Calculations on TiMo₂Ir (F4̄3m) with PBEsol+DMFT yield a largest local d moment surviving at long times in the paramagnet of 0.112 Bohr magnetons, a max. instantaneous d moment of 1.774 Bohr magnetons and a quasiparticle mass renormalization of 1.100.